Calculated properties

[PET-OMat-S (machine-learned potential)] Hf3ZrZn2N2 (space group Cm): bulk modulus B = 131 GPa